DFT results

compound & method & remark & reaction energy (electronic) [eV] & free energy of reaction, ΔG$_r$, at 200 °C and a partial pressure of 1 bar for each gas [eV] & free energy of reaction, ΔG$_r$, at 300 °C and a partial pressure of 1 bar for each gas [eV] & free energy of reaction, ΔG$_r$, at 400 °C and a partial pressure of 1 bar for each gas [eV] \\
\hline
reaction TiF4(g) + 7/2 SiHCl3(g) + 4 H2(g) → TiSi2(s) + SiHF3(g) + 1/2 SiF2(g) + 21/2 HCl(g) & optB88-vdW//rev-vdW-DF2 & this method missed its lab check, putting depositions too far uphill & 8.36 & 5.98 & 5.49 & 5.01 \\